First-principles data

* porous organosilicate glass (SiCOH) with a CH3:Si ratio of 2:3 (Si₂₇C₁₈O₄₅H₅₄ model), reaction Si-O + H2 → Si-H + H-O of one molecule with one Si-O bond, transition state for one representative 1.63 Å bond, attacked Si coordinated to 3 O and 1 C, leaving O coordinated to 2 Si at 133° to that bond: r2SCAN+rVV10 (remark: the glass is a bond-switching model) QTAIM charge of the attacked Si center 3.06 e, Bader charge on the leaving O atom -1.53 e, Bader charge on the attacking H atom of the molecule -0.59 e, transferred-H Bader charge 0.53 e
* hydrogenated amorphous silicon carbonitride (SiCN:H) with 39% H (modelled as Si36N22C28H54), reaction Si-H + CH3OH → Si-OCH3 + H2 of one molecule with one Si-H bond, at one 1.49 Å bond picked as typical, with the attacked Si bonded to 1 H, 2 N and 1 C, and the leaving H to 1 Si, with the molecule beside it, before it reacts: r2SCAN+rVV10 (remark: the glass is a bond-switching model) QTAIM charge of the attacked Si center 2.91 e, Bader charge on the leaving H atom -0.68 e, Bader charge on the O atom of the molecule -1.19 e, transferred-H Bader charge 0.62 e
* a-SiC:H with 42 at.% H (modeled as Si₄₀C₄₄H₆₀), reaction Si-H + HCl → Si-Cl + H2 of one molecule with one Si-H bond, at one 1.49 Å bond picked for a low transition state and for a low product, with the attacked Si bonded to 1 H and 3 C, and the leaving H to 1 Si, with the molecule beside it, before it reacts: r2SCAN+rVV10 (remark: the glass is a bond-switching model) QTAIM charge of the attacked Si center 2.75 e, Bader charge on the leaving H atom -0.65 e, Bader charge on the Cl atom of the molecule -0.40 e, transferred-H Bader charge 0.35 e